Computed values

crystal	symmetry	system	method	volume [Å³/atom]
Y3SbBi2	P-3m1	-	DFT (LDA)	28.9
In5P3Sb2	I-4m2	-	r2SCAN+D4	29.0
Al4AsBi3	R3m	-	SevenNet-l3i5 (machine-learned potential)	31.0
Ba2VO4	I4/mmm	+1% biaxial strain in the (100) plane	DFT-PBEsol	14.6
SrYAgSe3	Cmcm	-	DFT-r2SCAN	25.8
NaMg4Sb3	R-3m	-	PET-MAD-S 1.6+D3(BJ) (machine-learned potential)	27.2
Sc2GaN3	I4/mmm	-	PET-OMat-S (machine-learned potential)	11.1
Sb2S2Se	R-3m	at a pressure of 2 GPa	SevenNet-0+D3(BJ) (machine-learned potential)	23.1